First-principles data

We ran r²SCAN on a (101)-oriented YNi2Cu4 surface (space group No. 139) (7.6 Å film) and found that its theoretical band gap is 0.00 eV.
We ran LDA on a (100)-oriented MgZn2SSe2 surface (space group No. 119) (9.9 Å film) and found that its electron affinity is 4.12 eV.
When the (110) surface of RaF2 (space group Fm-3m) (11.2 Å film) is calculated with HSEsol, the ionization energy is 7.54 eV.
When MgAl2Nb6C3 (space group No. 8) is calculated with r²SCAN, the volume is 14.9 Å³ per atom.